1. the Σ3 (110)/(114)[1-10] asymmetric tilt grain boundary in rock-salt HfN: RPBE (remark: not checked against measurements; a lower structure may exist) grain boundary energy 0.756 J m⁻²
2. asymmetric 40.5° grain boundary (5 -14 3)/(-5 -13 6) (Σ23) in L12 Al3Sc: DFT (PBEsol) (remark: not checked against measurements) grain boundary energy 1.15 J m⁻²
3. the Σ11 (7 7 10)/(1 1 14)[1-10] asymmetric tilt grain boundary in bcc W: DFT (PBEsol) (remark: the same calculation in r2SCAN missed its lab check) grain boundary energy 2.652 J m⁻²
4. (323) twinning boundary in β-phase Sn: RPBE (remark: the same calculation in r2SCAN missed its lab check; a lower structure may exist; may depend on the cell's size; the boundary is a wide layer; sensitive to the k-points) grain boundary energy 0.204 J m⁻²
5. the (21-32) twin boundary in hcp Ti: DFT (PBEsol) (remark: the same calculation in r2SCAN missed its lab check; may depend on the cell's size) grain boundary energy 0.729 J m⁻²
6. Σ11 (554)/(-1-18)[1-10] asymmetric tilt grain boundary in bcc Nb: RPBE (remark: the same calculation in r2SCAN missed its lab check) grain boundary energy 1.196 J m⁻²
7. Σ83 (992)[1-10] symmetric tilt grain boundary in bcc Mo: RPBE (remark: the same calculation in r2SCAN missed its lab check) grain boundary energy 1.701 J m⁻²
8. asymmetric 51.7° grain boundary (6 -8 5)/(2 0 -1) (Σ25) in fcc Ir: DFT (r2SCAN) (remark: not checked against measurements) grain boundary energy 1.8 J m⁻²
9. the Σ17 (223)[1-10] symmetric tilt grain boundary in diamond-cubic Si: DFT (r2SCAN) (remark: not checked against measurements; a lower structure may exist; may depend on the cell's size) grain boundary energy 0.498 J m⁻², grain-boundary free volume per unit area 0.22 Å
10. 59° (-3 1 7)/(0 0 -1) asymmetric grain boundary in MnP-type NiSi: RPBE (remark: not checked against measurements; a lower structure may exist) grain boundary energy 1.07 J m⁻²
11. the Σ7 (41-50) twin boundary in WC-type WC: DFT (PBEsol) (remark: not checked against measurements) grain boundary energy 3.254 J m⁻²
12. the Σ3 (22-1)/(001)[1-10] asymmetric tilt grain boundary in fluorite NiSi2: DFT (r2SCAN) (remark: not checked against measurements) grain boundary energy 0.653 J m⁻², interface excess volume per area 0.25 Å
13. twin boundary on the (0001) plane of WC-type TaN: DFT (r2SCAN) (remark: not checked against measurements) grain boundary energy 0.287 J m⁻², interface excess volume per area -0.07 Å
14. asymmetric 61.9° grain boundary (1 -5 5)/(-7 -1 1) (Σ17) in L12 Ni3Si: DFT (r2SCAN) (remark: not checked against measurements; its electronic or magnetic state is unsure) grain boundary energy 1.1 J m⁻²
15. the (11-20) twin boundary in WC-type MoP: DFT (PBEsol) (remark: not checked against measurements) grain boundary energy 1.074 J m⁻²
16. sigma 9 asymmetric [1-10] tilt boundary between the (771) and (-5-57) faces of two fcc Cu grains: DFT (r2SCAN) (remark: this method missed its lab check; a lower structure may exist; may depend on the cell's size) grain boundary energy 0.826 J m⁻², interface excess volume per area 0.20 Å
17. Σ75 (7-51)[11-2] symmetric tilt grain boundary in rock-salt TiC: DFT (r2SCAN) (remark: not checked against measurements) grain boundary energy 2.368 J m⁻², interface excess volume per area 0.26 Å
18. (42-61) TB in h.c.p. Ru: RPBE (remark: the same calculation in r2SCAN missed its lab check) grain boundary energy 1.844 J m⁻²
19. non-symmetric 78° GB on (-7 -4 5)_1/(-8 -1 -5)_2 in the θ phase of CuAl₂: RPBE (remark: not checked against measurements; sensitive to the k-points) grain boundary energy 0.44 J m⁻²
20. Σ9 (221)[1-10] symmetric tilt grain boundary in CsCl-type NiAl: DFT (PBEsol) (remark: not checked against measurements; a lower structure may exist) grain boundary energy 1.082 J m⁻²
21. 91° asymmetrical (9 -1 2)//(0 1 -5) boundary in C11b-structured MoSi₂: DFT (PBEsol) (remark: not checked against measurements) grain boundary energy 2.24 J m⁻²
22. the Σ13 (431)[-111] symmetric tilt grain boundary in diamond-cubic C: hybrid DFT (HSE06) (remark: not checked against measurements) grain boundary energy 3.564 J m⁻²
23. the Σ11 (113)[1-10] symmetric tilt grain boundary in fcc Ag: DFT (r2SCAN) (remark: this method missed its lab check) grain boundary energy 0.181 J m⁻², interface excess volume per area 0.16 Å
24. Σ3 (552)/(112)[1-10] asymmetric tilt grain boundary in CsCl-type RhAl: RPBE (remark: not checked against measurements) grain boundary energy 1.379 J m⁻²
25. Σ19 (331)[1-10] symmetric tilt grain boundary in CsCl-type IrAl: DFT (r2SCAN) (remark: not checked against measurements) grain boundary energy 1.665 J m⁻², interface excess volume per area 0.47 Å
26. asymmetric 48.9° grain boundary (1 -4 0)/(-10 -2 7) (Σ51) in bcc Ta: DFT (PBEsol) (remark: not checked against measurements; a lower structure may exist; may depend on the cell's size) grain boundary energy 1.5 J m⁻²
27. (212) TB in C11b WSi₂: DFT (PBEsol) (remark: not checked against measurements) grain boundary energy 2.041 J m⁻²
28. asymmetric 65° grain boundary (5 -2 11)/(-6 -1 9) in D022 Al3Ti: DFT (PBEsol) (remark: not checked against measurements) grain boundary energy 1.2 J m⁻²
29. the (212) twin boundary in monoclinic HfO2: hybrid DFT (HSE06) (remark: not checked against measurements) grain boundary energy 1.514 J m⁻²
30. (32-52) TB in h.c.p. Hf: DFT (PBEsol) (remark: the same calculation in r2SCAN missed its lab check; a lower structure may exist; may depend on the cell's size; the boundary is a wide layer) grain boundary energy 0.844 J m⁻²
31. the asymmetric 27.8° grain boundary (2 -8 7)/(-10 4 1) (Σ13) in fluorite PtAl2: DFT (PBEsol) (remark: not checked against measurements; may depend on the cell's size) grain boundary energy 0.82 J m⁻²
32. the Σ3 (112)[1-10] symmetric tilt grain boundary in rock-salt ZrN: RPBE (remark: not checked against measurements) grain boundary energy 2.046 J m⁻²